Calculated properties

At the PBEsol level, antiperovskite Ca3PbO in Pm-3m shows a lowest optical-branch frequency at the BZ center (negative for an imaginary mode) of 87.13 cm⁻¹.
According to rVV10, WMoSe₂Te₂ in P3m1 (+0.75% (0001) biaxial strain) has a lowest optical-branch frequency at the BZ center (negative for an imaginary mode) of 14.15 cm⁻¹.
According to MEAM (force field), hexagonal close-packed Li (uniaxial [112̄0] strain of -2%) has a lowest optical-branch frequency at the BZ center (negative for an imaginary mode) of 118.4 cm⁻¹.
According to PET-OMat-S (machine-learned potential), CoAgSn₂ in Pmn2₁ has a lowest optical-branch frequency at the BZ center (negative for an imaginary mode) of 38.85 cm⁻¹.
At the PET-OMat-S (machine-learned potential) level, TiMo₂Ni₉ in R3m shows a lowest optical-branch frequency at the BZ center (negative for an imaginary mode) of 110.7 cm⁻¹.
At the PBE level, HfZrSi2S8 in I-4m2 shows a lowest optical-branch frequency at the BZ center (negative for an imaginary mode) of -59.11 cm⁻¹.
At the PBEsol level, BC8 Sn shows a lowest optical-branch frequency at the BZ center (negative for an imaginary mode) of 29.18 cm⁻¹.
At the MACE-MPA-0 (machine-learned potential) level, Cu₂MgSiSe₄ in P3̄m1 shows a lowest optical-branch frequency at the BZ center (negative for an imaginary mode) of 15.60 cm⁻¹.